Calculated properties

## P6$_3$/mmc V$_2$GaC(0001) on top of P$\bar{3}$m1 Sm$_2$O$_2$Se(01$\bar{1}$1)
r2SCAN+rVV10 results
remark: this method failed a lab check: work of separation
work of separation W$_{sep}$: 1.94 J m-2

## Pd(001)/NaTaO$_3$(120)
r2SCAN+rVV10 results
remark: this method failed a lab check: a work of adhesion's change between two substrates
work of separation W$_{sep}$: 0.93 J m-2
work of adhesion (capped at twice the metal surface energy): 0.93 J m-2
angle of contact: 124 degrees

## Pm$\bar{3}$m ScPt$_3$(100) on top of Fd$\bar{3}$m MgIn$_2$S$_4$(100)
r2SCAN+rVV10 results
remark: this method failed a lab check: work of separation
work of separation W$_{sep}$: 2.03 J m-2

## R-3m NaHoS2(10-14) on I-42d AgAlS2(110)
r2SCAN+rVV10 results
work of separation W$_{sep}$: 0.84 J m-2
minimum interfacial distance: 2.32 Å
dipole potential step across the interface: -1.73 eV

## I4/mmm TiAl$_3$(001) on top of R$\bar{3}$m CuGaO$_2$(01$\bar{1}$2)
r2SCAN+rVV10 results
remark: this method failed a lab check: work of separation
work of separation W$_{sep}$: 2.06 J m-2

## Na(110) on Ta-ended TaN(0001) (tungsten carbide structure)
r2SCAN+rVV10 results
work of separation W$_{sep}$: 1.62 J m-2
work of adhesion (capped at twice the metal surface energy): 0.53 J m-2
angle of contact: 0 degrees
film–substrate separation: 2.86 Å

## P2$_1$/c MoO$_2$(10$\bar{1}$) on top of Fm$\bar{3}$m PbSe(110)
r2SCAN+rVV10 results
remark: this method failed a lab check: work of separation
work of separation W$_{sep}$: 0.60 J m-2

## P3$_1$21 Te(10$\bar{1}$0) on top of I4/mcm SrS$_2$(112)
r2SCAN+rVV10 results
work of separation W$_{sep}$: 0.54 J m-2
minimum interfacial distance: 3.00 Å
dipole potential step across the interface: 0.43 eV

## P$\bar{6}$m2 WC(11$\bar{2}$0) on top of P6$_3$/mmc C(0001)
r2SCAN+rVV10 results
work of separation W$_{sep}$: 0.58 J m-2
minimum interfacial distance: 2.61 Å
contact potential difference Φ(WC) − Φ(C): 0.46 eV

## P6$_3$/mmc RhTe(10$\bar{1}$0) on top of Ibam Ba$_2$ZnAs$_2$(010)
r2SCAN+rVV10 results
remark: this method failed a lab check: work of separation
work of separation W$_{sep}$: 0.66 J m-2

## C2/c Y$_2$SiO$_5$(11$\bar{1}$) on top of P6$_3$/m LaBr$_3$(10$\bar{1}$0)
r2SCAN+rVV10 results
work of separation W$_{sep}$: 0.65 J m-2
minimum interfacial distance: 2.14 Å
dipole potential step across the interface: -1.29 eV

## MgCl$_2$ bilayer
r2SCAN+rVV10 results
ideal work of separation: 0.17 J m-2
shear stiffness: 9.6 GPa/nm
van der Waals gap (nucleus to nucleus): 3.123 Å

## I$\bar{4}$2d AgGaS$_2$(103) on top of I$\bar{4}$2d AgAlSe$_2$(103)
r2SCAN+rVV10 results
ideal work of separation: 1.49 J m-2
minimum distance across the interface: 2.26 Å
potential energy step across the interfacial dipole layer: -0.50 eV

## R$\bar{3}$m Ti$_5$Al$_2$C$_3$(0001) on top of P4$_2$/mnm IrO$_2$(101)
r2SCAN+rVV10 results
work of separation W$_{sep}$: 6.13 J m-2
minimum interfacial distance: 1.92 Å
contact potential difference Φ(Ti$_5$Al$_2$C$_3$) − Φ(IrO$_2$): -0.57 eV

## Pnma Li$_3$PO$_4$(101) on top of I4$_1$/amd NbBO$_4$(100)
r2SCAN+rVV10 results
work of separation W$_{sep}$: 1.32 J m-2
minimum interfacial distance: 1.79 Å
dipole potential step across the interface: -1.19 eV

## Ag(001) on TaN-ended Ta2N(11−21) (ε-Fe2N structure)
r2SCAN+rVV10 results
work of separation W$_{sep}$: 2.71 J m-2
work of adhesion (capped at twice the metal surface energy): 2.59 J m-2
angle of contact: 0 degrees
film–substrate separation: 2.15 Å

## Pnma Pt3Ge2(001) on P-3m1 HfS2(0001)
r2SCAN+rVV10 results
remark: this method failed a lab check: work of separation
work of separation W$_{sep}$: 0.31 J m-2

## R$\bar{3}$m RbErS$_2$(0001) on top of Pa$\bar{3}$ MgTe$_2$(110)
r2SCAN+rVV10 results
work of separation W$_{sep}$: 0.35 J m-2
minimum interfacial distance: 3.54 Å
dipole potential step across the interface: -3.27 eV

## Pa-3 RuTe2(110) on P42/nmc ZrO2(100)
r2SCAN+rVV10 results
work of separation W$_{sep}$: 0.73 J m-2
minimum interfacial distance: 1.94 Å
dipole potential step across the interface: 1.48 eV

## Pm-3m ScAl3(111) on Cmc21 Ge2ON2(100)
r2SCAN+rVV10 results
remark: this method failed a lab check: work of separation
work of separation W$_{sep}$: 3.20 J m-2

## P4/mmm PdHg(111) on top of R3m Ga$_3$PO$_7$(11$\bar{2}$0)
r2SCAN+rVV10 results
remark: this method failed a lab check: work of separation
work of separation W$_{sep}$: 1.47 J m-2

## Pnma LaYO$_3$(110) on top of P6$_3$mc AlN(10$\bar{1}$0)
r2SCAN+rVV10 results
work of separation W$_{sep}$: 2.36 J m-2
minimum interfacial distance: 1.75 Å
dipole potential step across the interface: -1.91 eV

## P6$_3$/mmc AuSn(10$\bar{1}$0) on top of P$\bar{3}$m1 Ag$_2$F(10$\bar{1}$0)
r2SCAN+rVV10 results
work of separation W$_{sep}$: 1.54 J m-2
minimum interfacial distance: 2.14 Å
contact potential difference Φ(AuSn) − Φ(Ag$_2$F): -0.58 eV

## I4/mcm Ni2B(110) on P4/mmm TiAlN2(001) [rock salt (100)]
r2SCAN+rVV10 results
work of separation W$_{sep}$: 3.49 J m-2
minimum interfacial distance: 2.05 Å
contact potential difference Φ(Ni$_2$B) − Φ(TiAlN$_2$): 3.14 eV